Simulation summary

the aqueous cleavage of the Si-C bond of Si(OH)F2-CH2SiH3 (a cluster model of SiC or SiCO) by acid hydrolysis with H3O⁺, 3 further explicit waters, etchant at 1 mol/L, associative path by r2SCAN-D4/SMD//B3LYP-D4 (remark: this method missed its lab check; probably too high, as the hydronium must stay beside the bond) → G(reactant complex) − G(separated reactants) at 25 °C 28.6 kJ/mol, ΔG‡(TS1) vs. separated reactants (Si–O formation, 25 °C) 60.0 kJ/mol, TS2 free energy relative to the reactants at infinite separation (Si-C breaking, transfer of 3 H, T = 25 °C) 169.9 kJ/mol, Gibbs free energy of the product complex relative to the separated reactants at 25 °C -38.1 kJ/mol
Si-Si bond-breaking attack of NH<sub>2</sub>O⁻(aq) on the SiH<sub>2</sub>(SiH<sub>3</sub>)-SiH<sub>3</sub> cluster model of silicon, extra explicit waters: 3, etchant: 1 M, mechanism: associative by DLPNO-CCSD(T)/CBS//B3LYP-D4 plus ωB97M-V/SMD solvation (remark: this method missed its lab check) → G(reactant complex) − G(separated reactants) at 25 °C 26.2 kJ/mol, ΔG‡(TS1) vs. separated reactants (Si–O formation, 25 °C) 28.4 kJ/mol, Gibbs energy change from the separated reactants to the first intermediate (adduct) at 25 °C 12.7 kJ/mol, Gibbs free energy ΔG at 25 °C of the second transition state, in which the Si–Si bond breaks, referenced to infinitely separated reactants 47.0 kJ/mol, ΔG of the second intermediate vs. separated reactants (bond broken, new group bound to the center, 25 °C) 48.0 kJ/mol, G(TS3, H transfer) − G(isolated reactants) at 25 °C 73.2 kJ/mol
the aqueous cleavage of the Si-N bond of Si(OH)3-NH2 (a cluster model of silicon nitride) by H3PO4, 2 further explicit waters, etchant at 1 mol/L, associative path by LC-ωPBE-D3(BJ)/SMD//B3LYP-D4 (remark: this method missed its lab check) → G(reactant complex) − G(separated reactants) at 25 °C -15.7 kJ/mol, ΔG‡(TS1) vs. separated reactants (Si–O formation, 25 °C) -3.5 kJ/mol, Gibbs free energy of the intermediate (adduct) relative to the separated reactants at 25 °C -39.6 kJ/mol, ΔG of TS2 vs. separated reactants (Si–N cleavage, 25 °C) -8.0 kJ/mol, Gibbs free energy of the product complex relative to the separated reactants at 25 °C -71.9 kJ/mol
aqueous Si-O scission with HF<sub>2</sub>⁻ as the etching species (Si(OH)F<sub>2</sub>-OSiH<sub>3</sub> cluster for SiO<sub>2</sub>), extra explicit waters: 3, etchant: 1 M, mechanism: associative by r2SCAN-D4/SMD//B3LYP-D4 (remark: this method missed its lab check) → G(reactant complex) − G(separated reactants) at 25 °C 5.9 kJ/mol, ΔG‡(TS1) vs. separated reactants (Si–F formation, 25 °C) 17.5 kJ/mol, Gibbs energy change from the separated reactants to the first intermediate (adduct) at 25 °C -11.9 kJ/mol, ΔG(TS2, Si–F formation + H transfer) vs. separated reactants at 25 °C 17.4 kJ/mol, relative Gibbs energy of the adduct INT2 (25 °C, separated reactants as zero) -0.2 kJ/mol, Gibbs free energy change for forming the third intermediate (adduct) from the isolated reactants at 25 °C -7.5 kJ/mol
aq. HO<sub>2</sub>⁻ oxidation of Si(GeH<sub>3</sub>)<sub>2</sub>(OH)-GeH<sub>3</sub> (Si-Ge bond, cluster model for SiGe), with 3 extra water molecules treated explicitly, 1 mol L⁻¹ etchant, oxidation via a multistep mechanism by r2SCAN-D4/SMD//B3LYP-D4 (remark: this method missed its lab check) → G(reactant complex) − G(separated reactants) at 25 °C -21.1 kJ/mol, ΔG‡(TS1) vs. separated reactants (Si–O formation, 25 °C) 21.2 kJ/mol, Gibbs free energy of the intermediate (adduct) relative to the separated reactants at 25 °C -4.0 kJ/mol, relative Gibbs energy of TS2 at 25 °C (forming Ge–O, breaking Si–Ge and O–O, transferring H, separated reactants = 0) -17.7 kJ/mol, Gibbs free energy of the product complex relative to the separated reactants at 25 °C -443.8 kJ/mol
aqueous cleavage of the Si-Si bond of SiH2(OH)-SiH2PH2 (a cluster model of phosphorus-doped silicon) by HF2⁻, extra explicit waters: 3, etchant: 1 M, mechanism: associative by ωB97M-V/C-PCM//B3LYP-D4 (remark: this method missed its lab check) → G(reactant complex) − G(separated reactants) at 25 °C 24.3 kJ/mol, free energy of activation from the separated reactants to the first transition state at 25 °C (Si–F bond formation with 2 hydrogen transfers) 57.4 kJ/mol, Gibbs energy change from the separated reactants to the first intermediate (adduct) at 25 °C 31.2 kJ/mol, ΔG‡ measured from the separated reactants at 25 °C (TS2: Si–Si scission and H transfer) 63.3 kJ/mol, ΔG of the second intermediate vs. separated reactants (bond broken, new group bound to the center, 25 °C) 47.3 kJ/mol, Gibbs free energy of the product complex relative to the separated reactants at 25 °C -105.0 kJ/mol
hydrolysis of the In–N bond in the InN cluster model In(OH)F(H<sub>2</sub>O)-NHIn(OH)<sub>2</sub>(H<sub>2</sub>O) by H2O in aqueous solution, model with 3 extra explicit waters, bond hydrolysis in pure water by ωB97M-V/SMD//B3LYP-D4 (remark: this method missed its lab check; includes the metal's uptake of water; the metal may hold too few waters; forms with a further bridge, which can be much lower, were left out) → G(reactant complex) − G(separated reactants) at 25 °C -32.7 kJ/mol, free energy barrier to In–N bond breaking measured from the isolated reactants at 25 °C 34.9 kJ/mol, Gibbs free energy of the product complex relative to the separated reactants at 25 °C -48.4 kJ/mol
aqueous cleavage of the Si-O bond of SiF2-O in the ring SiF2O(SiH2O)2 (a cluster model of strained SiO2) by HF with H3O⁺, microsolvated by 3 additional H2O, c(preassociated etchant) = 1 mol/L, associative path by LC-ωPBE-D3(BJ)/SMD//B3LYP-D4 (remark: this method missed its lab check) → G(reactant complex) − G(separated reactants) at 25 °C 27.7 kJ/mol, free energy of TS1 (Si–F formation with H transfer) relative to the isolated reactants at 25 °C 65.7 kJ/mol, Gibbs energy change from the separated reactants to the first intermediate (adduct) at 25 °C 54.8 kJ/mol, relative Gibbs energy of the adduct INT2 (25 °C, separated reactants as zero) 39.8 kJ/mol, Gibbs free energy of the product complex relative to the separated reactants at 25 °C 17.4 kJ/mol
Si-Si scission by HF(aq) (Si model cluster: SiF<sub>3</sub>-SiH<sub>3</sub>), extra explicit waters: 3, etchant: 1 M, mechanism: associative by ωB97M-V/C-PCM//B3LYP-D4 (remark: this method missed its lab check) → G(reactant complex) − G(separated reactants) at 25 °C 23.2 kJ/mol, free energy of activation from the separated reactants to the first transition state at 25 °C (Si–F bond formation with 2 hydrogen transfers) 37.6 kJ/mol, Gibbs free energy of the intermediate (adduct) relative to the separated reactants at 25 °C 23.5 kJ/mol, Gibbs energy of the second transition state relative to the separated reactants (Si-O forms, Si-Si breaks and H transfer, 25 °C) 114.2 kJ/mol, Gibbs free energy of the product complex relative to the separated reactants at 25 °C -89.7 kJ/mol
SiH(SiH<sub>3</sub>)<sub>2</sub>-SiH<sub>3</sub> + HF + H<sub>3</sub>O⁺ (aqueous Si–Si cleavage, Si cluster model), microsolvated by 3 additional H2O, c(preassociated etchant) = 1 mol/L, associative path by ωB97M-V/C-PCM//B3LYP-D4 (remark: this method missed its lab check) → G(reactant complex) − G(separated reactants) at 25 °C 39.0 kJ/mol, free energy of activation from the separated reactants to the first transition state at 25 °C (Si–F bond formation with 4 hydrogen transfers) 169.0 kJ/mol, Gibbs free energy of the intermediate (adduct) relative to the separated reactants at 25 °C 174.1 kJ/mol, ΔG‡ measured from the separated reactants at 25 °C (TS2: Si–Si scission and H transfer) 171.1 kJ/mol, Gibbs free energy of the product complex relative to the separated reactants at 25 °C -26.5 kJ/mol
aqueous oxidation of the Ge-Ge bond of Ge(GeH3)(SiH3)(OH)-GeH3 (a cluster model of SiGe) by peracetic acid, oxidation by a one-step mechanism, 1 mol dm⁻³ etchant, 3 explicit water molecules added by ωB97M-V/SMD//B3LYP-D4 (remark: this method missed its lab check) → G(reactant complex) − G(separated reactants) at 25 °C 18.0 kJ/mol, Gibbs free energy of the product complex relative to the separated reactants at 25 °C -361.5 kJ/mol
aqueous cleavage of the Ge-Si bond of Ge(OSiH3)(SiH3)2-SiH3 (a cluster model of SiGe under its native oxide) by water, extra explicit H2O: 3, medium: pure water, mechanism: direct with no adduct by PBE0-D3(BJ)/SMD//B3LYP-D4 (remark: this method missed its lab check) → G(reactant complex) − G(separated reactants) at 25 °C 18.7 kJ/mol, ΔG(separated reactants → TS, 25 °C) for concerted Ge–O formation, Ge–Si cleavage and H transfer 160.6 kJ/mol, Gibbs free energy of the product complex relative to the separated reactants at 25 °C 16.9 kJ/mol
aqueous cleavage of the Si-H bond of Si(SiH3)(NH2)(OH)-H (a cluster model of silicon with nitrogen) by HF2⁻, extra explicit waters: 3, etchant: 1 M, mechanism: associative by r2SCAN-D4/SMD//B3LYP-D4 (remark: this method missed its lab check) → G(reactant complex) − G(separated reactants) at 25 °C 14.8 kJ/mol, ΔG‡(TS1) vs. separated reactants (Si–F formation, 25 °C) 29.5 kJ/mol, Gibbs energy change from the separated reactants to the first intermediate (adduct) at 25 °C -30.9 kJ/mol, ΔG(TS2, Si–O formation + H transfer) vs. separated reactants at 25 °C 45.5 kJ/mol, relative Gibbs energy of the adduct INT2 (25 °C, separated reactants as zero) 5.8 kJ/mol, Gibbs energy of the third transition state relative to the separated reactants (Si-H breaks and H transfer, 25 °C) 22.4 kJ/mol
etch reaction of Ge(GeH<sub>3</sub>)(OH)<sub>2</sub>-GeH<sub>3</sub> with N(CH<sub>3</sub>)<sub>4</sub>⁺/OH⁻ (germanium cluster model, Ge-Ge bond breaking, aqueous), microsolvated by 3 additional H2O, c(preassociated etchant) = 1 mol/L, associative path by r2SCAN-D4/SMD//B3LYP-D4 (remark: this method missed its lab check) → G(reactant complex) − G(separated reactants) at 25 °C -4.6 kJ/mol, ΔG‡(TS1) vs. separated reactants (Ge–O formation, 25 °C) 31.1 kJ/mol, Gibbs energy change from the separated reactants to the first intermediate (adduct) at 25 °C 17.2 kJ/mol, Gibbs free energy ΔG at 25 °C of the second transition state, in which the Ge–Ge bond breaks, referenced to infinitely separated reactants 51.6 kJ/mol, ΔG of the second intermediate vs. separated reactants (bond broken, new group bound to the center, 25 °C) 35.8 kJ/mol, G(TS3, H transfer) − G(isolated reactants) at 25 °C 49.4 kJ/mol
the aqueous cleavage of the Si-O bond of Si(OSiH3)2(CH3)-OSiH3 (a cluster model of a low-k organosilicate) by H2PO4⁻, 3 further explicit waters, etchant at 1 mol/L, associative path by ωB97M-V/SMD//B3LYP-D4 (remark: this method missed its lab check) → G(reactant complex) − G(separated reactants) at 25 °C 25.7 kJ/mol, ΔG‡(TS1) vs. separated reactants (Si–O formation, 25 °C) 61.3 kJ/mol, Gibbs free energy of the intermediate (adduct) relative to the separated reactants at 25 °C 55.2 kJ/mol, ΔG<sub>TS2</sub> (Si-O breaking + H transfer, T = 25 °C, relative to the free reactants) 76.2 kJ/mol, Gibbs free energy of the product complex relative to the separated reactants at 25 °C 21.1 kJ/mol
aqueous cleavage of the Si-O bond of SiF2-O in the ring SiF2O(SiH2O)2 (a cluster model of strained SiO2) by F⁻, extra explicit waters: 3, etchant: 1 M, mechanism: associative by ωB97M-V/SMD//B3LYP-D4 (remark: this method missed its lab check) → G(reactant complex) − G(separated reactants) at 25 °C 10.9 kJ/mol, Gibbs energy change from the separated reactants to the first intermediate (adduct) at 25 °C -6.0 kJ/mol, ΔG‡(TS2) with respect to the separated reactants for Si–O bond formation at 25 °C 5.9 kJ/mol, relative Gibbs energy of the adduct INT2 (25 °C, separated reactants as zero) -9.7 kJ/mol, TS3 free energy relative to infinitely separated reactants (Si–O scission with 3 H transfers, T = 25 °C) 29.1 kJ/mol, Gibbs free energy of the product complex relative to the separated reactants at 25 °C -27.4 kJ/mol